CuHg₂AlTe₃Se (Pc)
functional: PET-OMat-S (machine-learned potential)
v_t (polycrystal): 1.617 km/s
θ_D from the mean sound velocity: 172.5 K

Zr2Ag3 (P4/nmm)
functional: r²SCAN+D3(BJ)-ATM
electronic DOS in a window of about ±0.2 eV centered on the Fermi energy: 0.596 states/eV per atom

Cs2NaUCl6 (Fm-3m)
functional: HSE06
calculated largest E_g near the Fermi energy: 2.947 eV
calculated HOMO-LUMO energy gap ΔE_HL: 2.947 eV
largest single-site spin moment (m_max): 2.704 μB

pyrite-type SiN₂, Ru incorporated on the Si sublattice (Ru_Si), 12.5% Ru
functional: r²SCAN
total spin magnetic moment of the cell: 2 μB

ScIn₂N₃ (P3̄m1), Hf incorporated on the Sc sublattice (Hf_Sc), 1 in 4
functional: mBEEF
remark: doubtful: it includes the strain energy of another functional's geometry
substitution energy E_sub: 1.27 eV

Ti₂IrAl₃ (P6₃/mmc), Ru incorporated on the Ir sublattice (Ru_Ir), 1 in 6
functional: HSE06
substitution energy E_sub: 1.04 eV

Ba₂Cu₄GeSb₃ (C222), Pb incorporated on the Sb sublattice (Pb_Sb) (4-fold site), 1 in 9
functional: PBEsol
substitution energy E_sub: 0.76 eV

Mg₃Pt₇ (C2/m)
functional: EAM (force field)
shear modulus (VRH average): 38.53 GPa
modulus of elasticity (Hill average): 107.3 GPa
ν (Hill average): 0.393
polycrystalline longitudinal sound velocity: 3.812 km/s
v_t (polycrystal): 1.600 km/s
θ_D from the mean sound velocity: 214.4 K

LaYInGa (P4mm), (1 1 0) surface, 10.4 Å film
functional: HSE06
calculated energy band gap: 0.00 eV

VMo, thin film exposing the (001) face, about 12 Å thick ({100} on the underlying cubic axes), with Re for the outermost Mo
functional: HSE06
work function: 4.03 eV

Co4PtNiAl2 (C2/m), Sn substituting for Al, 1 in 8
functional: PBEsol
substitution energy E_sub: 1.21 eV

ordered PbSe₀.₇₅Te₀.₂₅ (P4/mmm), (1 1 0) surface, 9.3 Å film
functional: HSE06
ionization energy: 4.71 eV

Nb6AgHg3 (Amm2)
functional: HSE06
calculated energy band gap: 0.00 eV

Sc2Pd3Sn2 (R3m), neutral Pd vacancy (14-fold site), 28-atom cell, from the pure elements
functional: PBEsol
E_f: 1.00 eV

YbCuBi (P6₃mc)
functional: r²SCAN
volume: 23.1 Å^3/atom

Y2PtSi (Amm2)
functional: r²SCAN
a: 4.169 Å
length of lattice vector b: 3.986 Å
length of lattice vector c: 10.75 Å

SmOBr (P4/nmm)
functional: HSE03
total magnetic moment per atom: 1.67 μB per atom

Na₂AgCl₃ (I4/mmm), (1 0 0) surface, 7.8 Å film
functional: HSE06
calculated minimum vertical band gap: 3.861 eV

MgZn₂O₃ (I4̄m2), neutral H interstitial (Hᵢ), 30-atom cell, from the pure elements
functional: SevenNet-0 (machine-learned potential)
E_f: 1.02 eV

RuFeP₄ (P2/m)
functional: HISS
calculated minimum vertical band gap: 2.420 eV
directional harmonic mean hole mass ⟨1/m_h*⟩⁻¹: 0.304 m0

petedunnite (CaZnSi2O6) (C2/c), In substituting for Si, 1 in 8
functional: DD-r²SCANH
calculated HOMO-LUMO energy gap ΔE_HL: 4.349 eV
total spin magnetic moment of the cell: 1 μB
largest single-site spin moment (m_max): 0.858 μB

RaPdO₂ (Cmcm), N incorporated on the O sublattice (N_O), 1 in 16
functional: r²SCAN+D3(BJ)
remark: doubtful: it includes the strain energy of another functional's geometry
substitution energy E_sub: 3.49 eV

ZnAs2 (P21/c), (001) surface, 3.9 Å film
functional: HSE06
EA: 4.38 eV

SmTaO4 (P2/c)
functional: mTASK
largest single-site spin moment (m_max): 4.916 μB

Cd₂OS (P3m1), neutral missing Cd atom (v_Cd) (next to 1 O), 36-atom cell
functional: LDA
largest single-site spin moment (m_max): 0.000 μB

MgSnP (R-3m), (10-11) surface, 7.6 Å film
functional: PBEsol
electronic DOS in a window of about ±0.2 eV centered on the Fermi energy: 0.468 states/eV per atom

MnVCo₄Sn₆ (Immm)
functional: SevenNet-0 (machine-learned potential)
bulk modulus B: 129 GPa

V2Pd (Fd-3m), neutral V vacancy, 24-atom cell
functional: r²SCAN+D3(BJ)+SOC
remark: doubtful: the average over energy may be far from the value at the Fermi level itself, and can even change the other way
electronic DOS in a window of about ±0.4 eV centered on the Fermi energy: 0.930 states/eV per atom

K3NiO2 (P42/mnm), (100) surface, 6.0 Å film
functional: r²SCAN
calculated energy band gap: 0.22 eV

Sc₂S₂Te (Immm), (0 1 0) surface, 12.6 Å film
functional: rev-vdW-DF2
calculated minimum vertical band gap: 1.276 eV

La₂Cu₅PdNi₄ (Cmmm)
functional: PBEsol
volume: 14.7 Å^3/atom

Ni₃Al₂ (Fdd2), Pd incorporated on the Ni sublattice (Pd_Ni) (site 1 of 2), 1 in 18
functional: BEEF-vdW
remark: doubtful: it includes the strain energy of another functional's geometry
substitution energy E_sub: -0.16 eV